Computed values

r2SCAN meta-GGA gives a (100)-oriented surface of rock-salt TiN (remark: on (100), nearest to N and Ti) a H2 dissociation barrier starting from the gas-phase molecule at the r2SCAN level of 0.82 eV, a r2SCAN activation energy for dissociation of adsorbed H2 of 0.90 eV, a r2SCAN transition-state energy for H2 dissociation of 0.82 eV and an adsorption energy ΔE_ads of H2 dissociated into neighboring fragments, calculated with r2SCAN of 0.74 eV.
r2SCAN meta-GGA gives a (111)-oriented surface of Ni4Al3Si5 (P-43m, cubic) a H2 dissociation barrier starting from the gas-phase molecule at the r2SCAN level of 0.17 eV, a r2SCAN transition-state energy for H2 dissociation of 0.17 eV and an adsorption energy ΔE_ads of H2 dissociated into neighboring fragments, calculated with r2SCAN of -0.73 eV.
r2SCAN meta-GGA gives a (001)-oriented surface of ZrVAs (I4/mmm, tetragonal) a H2 dissociation barrier starting from the gas-phase molecule at the r2SCAN level of 0.11 eV, a r2SCAN activation energy for dissociation of adsorbed H2 of 0.47 eV, a r2SCAN transition-state energy for H2 dissociation of 0.11 eV, a molecular H2 adsorption energy (DFT, r2SCAN) of -0.36 eV and an adsorption energy ΔE_ads of H2 dissociated into neighboring fragments, calculated with r2SCAN of -0.42 eV.
r2SCAN meta-GGA gives a (103)-oriented surface of ThNi2Ge2 (I4/mmm, tetragonal) (remark: on (103), nearest to Ni) a H2 dissociation barrier starting from the gas-phase molecule at the r2SCAN level of 0.19 eV, a r2SCAN activation energy for dissociation of adsorbed H2 of 0.37 eV, a r2SCAN transition-state energy for H2 dissociation of 0.19 eV and an adsorption energy ΔE_ads of H2 dissociated into neighboring fragments, calculated with r2SCAN of 0.08 eV.
r2SCAN meta-GGA gives a (001)-oriented surface of ZrGeSb (P4/nmm, tetragonal) a H2 dissociation barrier starting from the gas-phase molecule at the r2SCAN level of 1.02 eV, a r2SCAN transition-state energy for H2 dissociation of 1.02 eV and an adsorption energy ΔE_ads of H2 dissociated into neighboring fragments, calculated with r2SCAN of -0.07 eV.
the study of a molecule's splitting in DFT (r²SCAN, on a path from the gas that only a learned potential relaxed) predicts that a (100)-oriented surface of Ru2AuAl3 (Cmmm, orthorhombic) (remark: on the RuAl side of (100)) has a H2 dissociation barrier starting from the gas-phase molecule at the r2SCAN level of 0.00 eV.
r2SCAN meta-GGA predicts that a (010)-oriented surface of Fe3CdAlB3 (Cmcm, orthorhombic) (remark: on (010), nearest to Cd) has a H2 dissociation barrier starting from the gas-phase molecule at the r2SCAN level of 1.59 eV, a r2SCAN transition-state energy for H2 dissociation of 1.59 eV and an adsorption energy ΔE_ads of H2 dissociated into neighboring fragments, calculated with r2SCAN of 0.67 eV.
r2SCAN meta-GGA predicts that a (100)-oriented surface of Ni3ZnC (Pm-3m, cubic) (remark: on the NiZn side of (100), with the saddle 0.45 eV below the gas) has a H2 dissociation barrier starting from the gas-phase molecule at the r2SCAN level of 0.00 eV.
r2SCAN meta-GGA predicts that the (20-1) surface of VP2 (C2/m) has a H2 dissociation barrier starting from the gas-phase molecule at the r2SCAN level of 0.50 eV, an adsorption energy ΔE_ads of H2 dissociated into neighboring fragments, calculated with r2SCAN of -0.75 eV and a r2SCAN transition-state energy for H2 dissociation of 0.50 eV.